LAK on r2SCAN geometries run on amorphous indium zinc oxide with an atomic In:Zn ratio of 1:5, Zn atom (bonded to 4 O; 3.67 Å from the defect) at an O vacancy (charge 0; the missing O was bonded to 4 Zn; nearest metals Zn at 1.6 Å, Zn at 1.7 Å, Zn at 1.8 Å, Zn at 2.5 Å and In at 3.0 Å) (remark: such values missed their lab check; a learned potential made the glass; it may ionize in a larger cell) finished: quadrupole coupling C_Q of ⁶⁷Zn = 14.9 MHz
r2SCAN with semicore states run on amorphous gallium zinc oxide with an atomic Ga:Zn ratio of 1:2, Zn atom (bonded to 4 O at 1.90 to 2.15 Å), defect-free, quenched sample 7 (remark: such values missed their lab check; a learned potential made the glass) finished: quadrupole coupling C_Q of ⁶⁷Zn = -24.4 MHz
HSE06 on r2SCAN geometries run on amorphous Ga-Zn oxide (Ga:Zn = 1:1), Zn atom (bonded to 3 O; to 4 O without the defect; 1.61 Å from the defect) at an O vacancy (charge 0; the missing O was bonded to 1 Ga and 3 Zn; nearest metals Zn at 1.6 Å, Ga at 1.6 Å, Zn at 1.8 Å, Ga at 3.0 Å and Zn at 3.0 Å) (remark: such values missed their lab check; a learned potential made the glass) finished: quadrupole coupling C_Q of ⁶⁷Zn = -15.0 MHz
r2SCAN run on amorphous gallium zinc oxide with an atomic Ga:Zn ratio of 1:5, Zn atom (bonded to 4 O; 3.87 Å from the defect) at an O vacancy (charge 0; the missing O was bonded to 4 Zn; nearest metals Zn at 1.5 Å, Zn at 1.7 Å, Zn at 2.4 Å, Zn at 2.9 Å and Zn at 3.0 Å) (remark: such values missed their lab check; a learned potential made the glass; includes a lasting rearrangement of the glass) finished: quadrupole coupling C_Q of ⁶⁷Zn = -26.5 MHz, field-gradient asymmetry η = 0.56
LAK on r2SCAN geometries run on amorphous indium zinc oxide with an atomic In:Zn ratio of 1:3, Zn atom (bonded to 4 O; 2.97 Å from the defect) at an O vacancy (charge +2; the missing O was bonded to 2 In and 1 Zn; nearest metals In at 2.4 Å, In at 2.4 Å, Zn at 2.7 Å, Zn at 3.0 Å and Zn at 3.4 Å) (remark: such values missed their lab check; a learned potential made the glass) finished: quadrupole coupling C_Q of ⁶⁷Zn = 47.2 MHz
LAK on r2SCAN geometries run on amorphous indium zinc oxide with an atomic In:Zn ratio of 1:2, Zn atom (bonded to 4 O; 3.97 Å from the defect) at an O vacancy (charge 0; the missing O was bonded to 2 In and 2 Zn; nearest metals Zn at 1.5 Å, Zn at 1.6 Å, In at 2.3 Å, In at 2.6 Å and Zn at 2.9 Å) (remark: such values missed their lab check; a learned potential made the glass) finished: quadrupole coupling C_Q of ⁶⁷Zn = 23.7 MHz
HSE06 on r2SCAN geometries run on amorphous In-Ga-Zn-O (In:Ga:Zn = 2:1:3), Zn atom (bonded to 4 O; 3.71 Å from the defect) at interstitial H (charge -1; as H on metal; nearest metals Zn at 1.5 Å, Zn at 1.8 Å, Zn at 1.9 Å, Zn at 2.9 Å and Zn at 3.4 Å) (remark: such values missed their lab check; a learned potential made the glass; usually not the lowest form at this charge; includes a lasting rearrangement of the glass) finished: quadrupole coupling C_Q of ⁶⁷Zn = 10.3 MHz